| Crystal | Space group | Theory | Site-resolved spin magnetic moment of Mo [μB] |
|---|---|---|---|
| monoclinic MoO2 | P21/c | PBE0 | 0.54 |
| GaMo4S8 | F-43m, cubic | LAK | 0.19 |
| MoI2 | Cmce, orthorhombic | revPBE+D3 | 0.00 |
| MoBr3 | Pmmn, orthorhombic | r²SCAN0 | 2.15 |
| δ-MoN | P63mc, hexagonal | r²SCAN | 0.00 |
| MoOCl2 | C2/m, monoclinic | r²SCAN+D3 | 0.34 |